Simulation summary

CaP2SrZn [Cmc21] by r2SCAN meta-GGA => mean Bader charge (Sr) 1.42 e, mean Bader charge (Ca) 1.46 e, mean Bader charge (Zn) 0.39 e, mean Bader charge (P) -1.64 e
Rb3BS3 [P21/c] by r2SCAN+rVV10 => mean Bader charge (Rb) 0.81 e, mean Bader charge (B) 1.69 e, mean Bader charge (S) -1.37 e